We ran r2SCAN+U with independent particles and r2SCAN+U's gap on Cu5O2(AsO4)2 in No. 2 and found that its difference in optical absorption threshold between polarizations is 0.08 eV, its independent-particle electronic dielectric constant is 4.53 and its α(589 nm) is 2.65 per μm.